{"compound": "Pb2CdHgSn4Se8", "space_group": "P2/m", "method": "PET-OMAD-S (machine-learned potential)", "Debye temperature derived from elastic moduli [K]": 187.5}
{"compound": "Ga₆P₅Sb", "space_group": "P3m1", "system": "Si substituting for Ga (site 3 of 6), 1 in 18", "method": "HSE", "computed energy gap between occupied and unoccupied states [eV]": 0.000}
{"compound": "CsBeBr₃", "space_group": "Cmc2₁", "method": "HSE", "computed minimum direct band gap [eV]": 5.802}
{"compound": "Ti₂WB₂ (100)", "space_group": "P4/mbm", "system": "9.0 Å film", "method": "HSE", "electronic DOS in a window of about ±0.2 eV centered on the Fermi energy [states/eV per atom]": 0.363}